DFT results

According to DFT (PBE), tetragonal Ag1 Br4 Cu1 Rb1 (P42/mmc) (remark: doubtful: it includes the strain energy of another functional's geometry) has an energy relative to the I-4m2 ordering of 0.311 meV atom⁻¹. According to WC, niobium (+2% equibiaxial strain in (001), other strain components zero) has a DOS within ~0.2 eV of EF of 1.557 states/eV per atom and a ⟨vF⟩ of 5.445 10⁵ m/s. According to DFT (r2SCAN), indium nitride (under biaxial strain of +3% in the (0001) plane) has an E_strained − E_unstrained of 20.93 meV atom⁻¹ and an average in-plane stress (σxx + σyy)/2 (tensile > 0) of 7.048 GPa. According to HSE06@PBE, SbAlN2 (Pmc21) has a computed VBM–CBM gap of 1.85 eV.